Calculated properties

Y$_{3}$Pd$_{4}$ (No. 148) was studied in DFT (r2SCAN), where its unit-cell parameter a referred to hexagonal axes equals 13.204 Å and its c$_{hex}$ equals 5.725 Å.
Within transition-state theory on ωB97M-V//r2SCAN+rVV10, tricarbonyl(trimethylenemethane)ruthenium adsorbed on a full inhibitor layer of benzotriazole (bound by benzotriazole + NH2* → C6H4N3* + NH3; 3.4 per nm²), less one molecule per cell, on amorphous Si$_{3}$N$_{4}$ surface with 4.3 NH$_{2}$ nm⁻² and 4.3 NH nm⁻² (A = 1.16 nm², P = 10 Pa) (remark: not checked against measurements; one patch of a glass that a learned potential made; the slab has a lower form; with estimated vibrations) is found to have a log10 of the equilibrium fractional coverage by the intact molecule at 250 °C, ignoring reactions of -6.6.
Within LAK on r2SCAN geometries, a Zn atom (bonded to 3 O; 3.61 Å from the defect) at interstitial H (charge +1; as a hydroxyl; nearest metals Ga at 2.3 Å, Zn at 2.3 Å, Ga at 2.4 Å, Ga at 2.6 Å and Zn at 2.8 Å) in a-GaZnO (Ga:Zn = 1:1) (remark: such values missed their lab check; a learned potential made the glass) is found to have a ⁶⁷Zn quadrupolar coupling constant C_Q of 43.5 MHz.
The band of the C-C stretch of CH bonded to two C and Ru (mixed with the bend of CH bonded to two C and Ru; the lower in wavenumber of 2 such; 2 modes per cell) at the reacting site after the step O-H* + Ru(EtCp)(dmpd) → O-Ru(EtCp)* + Hdmpd (dmpd = 2,4-dimethylpentadienyl) on Q³ α-cristobalite SiO$_{2}$(101) surface (4.9 SiOH nm⁻²) (simulation cell of 1.6 nm²) was studied in rev-vdW-DF2 (remark: such values missed their lab check in r2SCAN+rVV10; the product may have lower forms), where its intensity-weighted average harmonic wavenumber equals 1353 cm-1.
Within hybrid DFT (HSE06), intralayer interstitial Mo in free-standing monolayer MoTe$_{2}$ (2H phase) (remark: the defect holds the carrier little better than the perfect sheet does; such values missed their lab check) is found to have a (-1/-2) CTL above the VBM of 1.74 eV, a (-1/-2) CTL below the CBM of -0.17 eV and a (-1/-2) charge transition level relative to the vacuum level of -3.48 eV.
Within ωB97M-V//ωB97X-D3(BJ), gaseous InCl3(NMe3) (name: trichloro(trimethylamine)indium) is found to have an In 5s weight in the excess-electron MO of the relaxed anion of 44 %, a Cl 3p weight in the excess-electron MO of the relaxed anion of 34 %, an In 5p weight in the excess-electron MO of the relaxed anion of 14 % and an RMS radius of the excess-electron orbital in the relaxed anion of 2.3 Å.
Within HSE06 at r2SCAN's lattice, Al on the In site adjacent to C on the O site in bixbyite indium oxide (charge +4, C1 symmetry, local vibrational mode: the highest of 7 found about its light atoms, mainly a stretch of O-C) (remark: its lab check passed, but had no case like this; further local modes may be missing) is found to have a harmonic vibrational frequency of 1458 cm-1.
Within HSE06 ΔSCF, a C atom (bonded to 1 C at 1.65 Å and 3 Si at 1.92 to 1.93 Å; bonded to the added C; 6.3 Å into the 4H-SiC from the interface at the Si face (0001) of 4H-SiC) at C on Si's site (charge 0; 5.8 Å into the 4H-SiC from the interface at the Si face (0001) of 4H-SiC) in a stack of nitrided SiO$_{2}$ on the (0001) and (000-1) faces of 4H-SiC (remark: atoms' shifts narrowly missed their lab check; one small model of the interface) is found to have an E$_{B}$(C 1s, with defect) − E$_{B}$(C 1s, same atom without defect) of 0.69 eV.
Within hybrid DFT (HSE06), B on the Ga site adjacent to B on the Ga site in alpha-gallium nitride (most stable geometry for each charge state) (remark: the pair may not be bound; its two charges lie on unlike sites or axes; not checked against measurements) is found to have a defect level E(+1/0) − E$_{v}$, hydrostatic strain with ΔV/V₀ = -1.5% of 0.802 eV, a defect level E(+1/0) − E$_{v}$, hydrostatic strain with ΔV/V₀ = +1.5% of 1.074 eV, a thermodynamic transition level ε(+1/0) relative to the valence band maximum under -2% biaxial strain in the (001) plane of 0.473 eV, a thermodynamic transition level ε(+1/0) relative to the valence band maximum under +2% biaxial strain in the (001) plane of 1.264 eV, a CTL (+1/0) from the valence band edge at -1% strain, [100] uniaxial loading, most favourable orientation of 0.894 eV and a CTL (+1/0) from the valence band edge at +1% strain, [100] uniaxial loading, most favourable orientation of 1.048 eV.
the reaction [Ni(C$_{2}$H$_{3}$N$_{3}$)(H$_{2}$O)$_{5}$]²⁺ + C$_{2}$H$_{3}$N$_{3}$ ⇌ [Ni(C$_{2}$H$_{3}$N$_{3}$)$_{2}$(H$_{2}$O)$_{4}$]²⁺ + H$_{2}$O in aqueous solution (ligand, in any protonation state: 1,2,4-triazole) was studied in r2SCAN-D4/SMD//B3LYP-D4 with 12 explicit outer waters (remark: the same calculation in ωB97M-V/SMD missed its lab check; the method's mean absolute error on like measurements is 1.9 log units), where its log K for binding at 25 °C equals 3.0.
the aqueous conversion of [SiO(C6H4O2)(OH)2]²⁻ (tetrahedral, singlet, ligand bound by 1 phenolic O) to [Si(C6H4O2)(OH)4]²⁻ (trigonal bipyramidal, singlet, ligand bound by 1 phenolic O) (balanced by liquid water; ligand, in any protonation state: catecholate) was studied in LC-ωPBE-D3(BJ)/SMD//B3LYP-D4 with no outer waters (remark: not checked against measurements), where its standard-state Gibbs free energy change (25 °C) equals 12.9 kJ mol⁻¹.
YGaI (No. 164) (structure optimized with r2SCAN) was studied in HSE06 + Boltzmann transport with a constant mean free path (remark: not checked against measurements; without dispersion, so weakly bound layers or chains may lie too far apart; its Fermi surface is small, so slight doping could change this greatly), where its orbital MR (B ⊥ I, Bλ = 100 T nm, three-axis average) equals 1.8 %, its orbital MR (B ⊥ I, Bλ = 1000 T nm, three-axis average) equals 84 %, its longitudinal orbital magnetoresistance Δρ/ρ at Bℓ = 100 T nm, averaged over three axes equals 0.15 % and its longitudinal orbital magnetoresistance Δρ/ρ at Bℓ = 1000 T nm, averaged over three axes equals 2.3 %.
the reaction Al(N(CH3)2)Cl* → Al(N(CH3)2)* + Cl* on Al-terminated Al3Ti(110) was studied in r2SCAN+rVV10//rev-vdW-DF2 (remark: the same calculation in rev-vdW-DF2 missed its lab check; the top lies below the separated reactants or products), where its energy barrier for the surface reaction from the adsorbed initial state equals 0.97 eV.
indium and niobium co-doped HfO$_{2}$, monoclinic P21/c polymorph, 6.25% and 6.25% of cation sites respectively (zero stress, one Hf$_{28}$In$_{2}$Nb$_{2}$O$_{64}$ special quasirandom structure (SQS)) was studied in DFT (LDA), where its mean static k value at fixed strain equals 18.3, its smallest principal value of ε$_{r}$^S (static) equals 14.8, its second-largest principal static permittivity at constant strain equals 19.2 and its ε$_{max}$^S (static, largest principal value) equals 21.0.
Within r2SCAN+rVV10, a Hf atom (bonded to 4 Cl, and to 2 Ru of the surface) of intact adsorbed HfCl4 on bare (0001)-oriented ruthenium surface (0.99 nm⁻² coverage) is found to have a length of the shortest hafnium–chlorine bond of 2.34 Å, a longest Hf–Cl bond length of 2.52 Å, a shortest Hf(adsorbate)–Ru(surface) bond length of 2.54 Å, a Hf-Ru bond length to surface (max) of 3.05 Å and a Δz above the uppermost heavy atom of the adsorbate-free surface of 2.4 Å.
The reaction OH* + iPrOH → OiPr* + H2O (iPrOH = isopropanol) on amorphous Al2O3 with 7.2 OH per nm² (1.11 nm² cell) was studied in optB88-vdW//r2SCAN+rVV10 (remark: not checked against measurements; one patch of a glass that a learned potential made; the slab has a lower form), where its ΔE, separated reactants → adsorbed products equals -0.79 eV, its ΔE$_{rxn}$ (separated reactants → separated products) equals -0.18 eV and its energy of desorption of the volatile product equals 0.61 eV.